First-principles data

Formula	Case	Functional	Remark	log₁₀ of the uptake selectivity ratio, Mo(110) over hydroxylated Si3N4, at 250 °C	log₁₀ of the uptake selectivity ratio, Mo(110) over hydroxylated Si3N4, at 400 °C	log₁₀ of the uptake selectivity ratio, Mo(110) over hydroxylated Si3N4, at 550 °C
bare Mo(110) surface versus the β-Si3N4(0001) surface with 6.0 OH per nm² and 6.0 NH per nm²	initial uptake of MoO2Cl2 after the inhibitor bis(dimethylamino)dimethylsilane (100 Pa; a full layer wherever it stays), under 10 Pa of precursor	transition-state theory on optB88-vdW//r2SCAN+rVV10 (no better than guessing on published processes)	r2SCAN+rVV10 missed its lab check on sticking probabilities; first steps on ideal surfaces, not a film's selectivity; the slab has a lower form; this approach missed its lab check on selectivity; uptake on Mo(110) is rough; uptake on hydroxylated Si3N4 may be too high	15.5	13.3	11.8